DFT results

AlN (start: r²SCAN) was studied in GW (G₀W₀@r²SCAN), where its theoretical energy band gap equals 6.37 eV. Experimentally, it has a band gap of 6.28 eV (hexagonal, 0 K). Within DFT (r2SCAN), Zr8C5 (space group R-3m) (treated as non-magnetic) is found to have a modulus of rigidity of 101 GPa and an elastic modulus of 250 GPa. Within DFT (r2SCAN), Ge5Te6 (space group C2/c) is found to have a bulk modulus B0 of 21 GPa. Within r²SCAN+rVV10, HgTe2O2F10 (space group C2/c) is found to have a Fröhlich αe of 3.31, a binding energy of the large electron polaron of 129.3 meV, an effective mass of the large electron polaron of 1.800 m₀, a hole Fröhlich coupling constant α of 14.36, a mode-averaged longitudinal polar-optical phonon energy of 37 meV and a static dielectric constant ε0 in the Fröhlich polaron model of 3.9. Ti4SiC2 (space group Cmcm) (wavelength: 633, thickness: 10) was studied in DFT (r2SCAN), where its CIELAB a* − b* equals -1.4. AgCd2AlS4 (space group I-42m) was studied in hybrid DFT (HSE06), where its highest zone-centre vibrational wavenumber from HSE06, excluding the LO shift equals 428 cm⁻¹, its band strength A of the most intense infrared absorption with the HSE06 hybrid functional equals 922 km/mol per formula unit, its HSE06 total integrated infrared absorption intensity per unit volume equals 13.73 km/mol per Å³, its HSE06 intensity of the strongest IR band as a share of the total IR intensity equals 36 % and its strongest IR-active phonon frequency from the HSE06 hybrid functional equals 428 cm⁻¹. WTc2Si (space group Fm-3m) was studied in DFT (r2SCAN), where its modulus of rigidity equals 124 GPa and its elastic modulus equals 329 GPa. Within r²SCAN+U, with independent particles, Cu3ZnV4O14 (space group P1) (gap: own, wavelength: 193, period: 100, width: 30, height: 150) is found to have a film n at 193 nm of 1.79 and a film extinction coefficient at 193 nm of 1.31.